gas-phase dissociative electron attachment e⁻ + Ru(MeCp)(NH2) → Ru(NH2) + MeCp⁻ by PBE0-D3(BJ)//ωB97X-D3(BJ) (remark: not checked against measurements) -> thermochemical onset at 0 K 2.78 eV
gas-phase ion-pair formation e⁻ + tBu-dad → (CH3)3CNCHCHN⁻ + tBu⁺ + e⁻, parent molecule: 1,4-di-tert-butyl-1,4-diazabutadiene by PBE0-D3(BJ)//ωB97X-D3(BJ) (remark: not checked against measurements) -> thermochemical onset at 0 K 8.86 eV
electron-attachment-induced fragmentation of vapor-phase BHCl into BCl⁻ and neutral H by ωB97M-V//ωB97X-D3(BJ) (remark: not checked against measurements) -> thermochemical onset at 0 K 2.73 eV
gas-phase dissociative electron attachment e⁻ + ZnCl(NMe2) → Zn(NMe2)⁻ + Cl by ωB97M-V//ωB97X-D3(BJ) (remark: not checked against measurements) -> thermochemical onset at 0 K 3.20 eV
electron-impact cracking of COI2 gas to CI2⁺ + O + 2e⁻ by PBE0-D3(BJ)//ωB97X-D3(BJ) (remark: not checked against measurements) -> thermochemical onset at 0 K 15.41 eV
electron-attachment-induced fragmentation of vapor-phase MoO2FCl into MoO2F⁻ and neutral Cl by r2SCAN-D4//ωB97X-D3(BJ) (remark: not checked against measurements) -> thermochemical onset at 0 K 2.37 eV
electron-impact cracking of V(O)H gas to VH⁺ + O + 2e⁻ by CCSD(T)//ωB97X-D3(BJ) (remark: not checked against measurements; a large triples correction) -> thermochemical onset at 0 K 13.61 eV
the gas-phase dissociative electron attachment e⁻ + TeI4 → TeI3⁻ + I by B2GP-PLYP-D3(BJ)//ωB97X-D3(BJ) (remark: not checked against measurements) -> thermochemical onset at 0 K -2.57 eV
gas-phase dissociative ionization e⁻ + Al(iBu)2 → Al(iBu) + iBu⁺ (rearranged) + 2 e⁻ by PBE0-D3(BJ)//ωB97X-D3(BJ) (remark: not checked against measurements) -> thermochemical onset at 0 K 8.29 eV
ionizing collision of an electron with a free CdBr molecule yielding Cd + Br⁺ + 2e by PBE0-D3(BJ)//ωB97X-D3(BJ) (remark: not checked against measurements) -> thermochemical onset at 0 K 13.35 eV
the gas-phase dissociative electron attachment e⁻ + MgCpH → MgH⁻ + Cp by B2GP-PLYP-D3(BJ)//ωB97X-D3(BJ) (remark: not checked against measurements) -> thermochemical onset at 0 K 2.99 eV
gas-phase ion-pair formation e⁻ + CH2=CMeCOOMe → CH3C(CH2)CO⁺ + OCH3⁻ + e⁻, parent molecule: methyl methacrylate by CCSD(T)//ωB97X-D3(BJ) (remark: not checked against measurements) -> thermochemical onset at 0 K 9.40 eV
the gas-phase ion-pair formation e⁻ + Rh(PF3)4 → Rh(PF3)3⁺ + PF3⁻ + e⁻ by ωB97M-V//ωB97X-D3(BJ) (remark: not checked against measurements) -> thermochemical onset at 0 K 8.89 eV
appearance of F⁺ from gaseous GeF(OH) under electron impact (co-products: Ge(OH) + 2 e⁻) by r2SCAN-D4//ωB97X-D3(BJ) (remark: not checked against measurements) -> thermochemical onset at 0 K 23.18 eV
gas-phase dissociative ionization e⁻ + GaMe2(CH2Ph) → GaMe2⁺ + CH2Ph + 2 e⁻ by PBE0-D3(BJ)//ωB97X-D3(BJ) (remark: not checked against measurements) -> thermochemical onset at 0 K 8.54 eV
gas-phase dissociative ionization e⁻ + Mo(MeCp)(NO) → Mo(MeCp)⁺ + NO + 2 e⁻ by PBE0-D3(BJ)//ωB97X-D3(BJ) (remark: not checked against measurements; a ground state's spin is unsure) -> thermochemical onset at 0 K 9.15 eV
gas-phase dissociative electron attachment e⁻ + SnH3Ph → SnH2Ph + H⁻ by CCSD(T)//ωB97X-D3(BJ) (remark: not checked against measurements) -> thermochemical onset at 0 K 2.47 eV
appearance of Cl⁺ from gaseous TaClBr4 under electron impact (co-products: TaBr4 + 2 e⁻) by ωB97M-V//ωB97X-D3(BJ) (remark: not checked against measurements) -> thermochemical onset at 0 K 16.39 eV
the gas-phase ion-pair formation e⁻ + Ga(OiPr) → Ga⁺ + OiPr⁻ + e⁻ by PBE0-D3(BJ)//ωB97X-D3(BJ) (remark: not checked against measurements) -> thermochemical onset at 0 K 8.39 eV
electron-impact cracking of IrOBr2 gas to IrBr2⁺ + O + 2e⁻ by CCSD(T)//ωB97X-D3(BJ) (remark: not checked against measurements; some of this molecule's thresholds have a large triples correction; a ground state's spin is unsure) -> thermochemical onset at 0 K 14.02 eV
the gas-phase ion-pair formation e⁻ + n-C4F9 → CF3CF2CF2CF⁺ (rearranged) + F⁻ + e⁻, parent molecule: nonafluorobutyl radical by B2GP-PLYP-D3(BJ)//ωB97X-D3(BJ) (remark: not checked against measurements) -> thermochemical onset at 0 K 10.81 eV
appearance of F⁺ from gaseous C2F5Cl under electron impact (co-products: CF2ClCF2 + 2 e⁻), parent molecule: chloropentafluoroethane by CCSD(T)//ωB97X-D3(BJ) -> thermochemical onset at 0 K 22.64 eV
the gas-phase dissociative ionization e⁻ + B(OH)3 → B(OH)2⁺ + OH + 2 e⁻ by CCSD(T)//ωB97X-D3(BJ) (remark: not checked against measurements) -> thermochemical onset at 0 K 13.11 eV
appearance of Cl⁺ from gaseous AlCl2(PH3) under electron impact (co-products: AlCl(PH3) + 2 e⁻) by ωB97M-V//ωB97X-D3(BJ) (remark: not checked against measurements) -> thermochemical onset at 0 K 16.20 eV